DFT results

SevenNet-l3i5 (machine-learned potential) predicts that Mg2HfZrSi2 in P-3m1, no. 164 has a heat of formation of -0.23 eV per atom. PET-MAD-S 1.6 (machine-learned potential) gives W2Re2SeTe7 in Pm, no. 6 (remark: doubtful: it includes the strain energy of another functional's geometry) a heat of formation of -0.12 eV per atom. PET-OMat-S (machine-learned potential) predicts that FeNi2Zn in Pmmm has a heat of formation of -0.12 eV per atom. PW91 predicts that PtRh2Al3 in Cmmm, no. 65 (remark: doubtful: it includes the strain energy of another functional's geometry) has a heat of formation of -1.03 eV per atom. PBE predicts that Zn8S7Se in P3m1, no. 156 (remark: doubtful: it includes the strain energy of another functional's geometry) has a heat of formation of -0.75 eV per atom. SevenNet-0 (machine-learned potential) predicts that NiAuPd2In2 in P3m1, no. 156 has a heat of formation of -0.34 eV per atom. rev-vdW-DF2 predicts that Pb2SSe in R-3m, no. 166 has a heat of formation of -0.62 eV per atom. PBE predicts that SrSc2Si2 in P4mm, no. 99 has a heat of formation of -0.32 eV per atom.